Computed values

GaInLiNaS4 (space group #82) / HSE06 / ΔHf -1.04 eV atom⁻¹
NbTaIn2O8 (space group #3) / HSE06 / ΔHf -2.44 eV atom⁻¹
Rh7Nb3 (space group #12) / OFR2 (remark: doubtful: it includes the strain energy of another functional's geometry) / ΔHf -0.50 eV atom⁻¹
Tl2SeCl2Br4 (space group #87) / LDA (remark: doubtful: it includes the strain energy of another functional's geometry) / ΔHf -0.88 eV atom⁻¹
Nb3IrPt2 (space group P4/mmm) / BLYP (remark: doubtful: it includes the strain energy of another functional's geometry) / ΔHf -0.58 eV atom⁻¹
Sc8CS4 (space group #166) / TM (remark: doubtful: it includes the strain energy of another functional's geometry) / ΔHf -1.37 eV atom⁻¹
SrCrO4 (space group I41/a) / PBEsol / ΔHf -2.44 eV atom⁻¹ [measured: SrCrO4 (monoclinic, P21/c): formation enthalpy -1435 kJ/mol]
AgNCS (space group #11) / rev-vdW-DF2 / ΔHf 0.24 eV atom⁻¹ [measured: AgNCS (thiocyanate, C2/c): formation enthalpy 21 kcal/mol (298 K)]
Ni2PtW (space group #119) / LDA (remark: doubtful: it includes the strain energy of another functional's geometry) / ΔHf -0.22 eV atom⁻¹
Pb3Ti8SiN4 (space group #166) / MACE-MPA-0 (machine-learned potential) / ΔHf -0.98 eV atom⁻¹
In4B4P2Sb5As (space group Fmm2) / PBEsol / ΔHf 0.25 eV atom⁻¹
SnAu8 (space group #139) / PBEsol / ΔHf -0.02 eV atom⁻¹
KNa2YCl6 (space group R3) / HSE06 / ΔHf -2.20 eV atom⁻¹
Ga3AlIn2P4As2 (space group #5) / r²SCAN+SOC / ΔHf -0.47 eV atom⁻¹
CdPbAsSb (space group Cc) / r²SCAN / ΔHf -0.03 eV atom⁻¹
Li2SeI6 (space group R-3), sheet, 1 layer / MACE-MPA-0+D3(BJ) (machine-learned potential) / ΔHf -0.79 eV atom⁻¹
Ba3SrTa2O9 (space group P-3m1) / LDA (remark: doubtful: it includes the strain energy of another functional's geometry) / ΔHf -3.34 eV atom⁻¹
Cu4Pt5W (space group #123) / PBEsol / ΔHf -0.18 eV atom⁻¹
Al2Ga5In3P6As4 (space group #5) / optB88-vdW (remark: doubtful: it includes the strain energy of another functional's geometry) / ΔHf -0.36 eV atom⁻¹
Mg2Y2Rh4Sn3Si (space group Cm) / PET-OMat-S (machine-learned potential) / ΔHf -0.72 eV atom⁻¹
WV2TiN2 (space group #44) / SCAN+rVV10 (remark: doubtful: it includes the strain energy of another functional's geometry) / ΔHf -0.92 eV atom⁻¹
PtGaAlIn6O8 (space group #216) / HSE06 / ΔHf -1.68 eV atom⁻¹
ZnTi2Ge3 (space group #38) / PET-OMat-S (machine-learned potential) / ΔHf -0.40 eV atom⁻¹
Ir3Ru3ZrHf2Sc3 (space group #44) / PBEsol / ΔHf -0.86 eV atom⁻¹
Zn2Al3 (space group P-3m1) / PET-OMAD-S (machine-learned potential) / ΔHf 0.04 eV atom⁻¹
AcLaBa2O4I2 (space group #38) / PBEsol / ΔHf -2.93 eV atom⁻¹
PdNaKS2 (space group #36) / PET-OMat-S (machine-learned potential) / ΔHf -0.88 eV atom⁻¹
Nb4Mn6SiGe (space group P-3m1) / HSE06 (remark: doubtful) / ΔHf 0.01 eV atom⁻¹
Zn2SnCaO4 (space group #25) / MACE-MPA-0 (machine-learned potential) / ΔHf -1.77 eV atom⁻¹
Sn4Cu4AuPd3 (space group #107) / r²SCAN / ΔHf -0.17 eV atom⁻¹
PbLa2O5 (space group #55) / PBEsol / ΔHf -2.54 eV atom⁻¹
KInH (space group R-3m) / HSE06 (remark: doubtful: it includes the strain energy of another functional's geometry) / ΔHf -0.19 eV atom⁻¹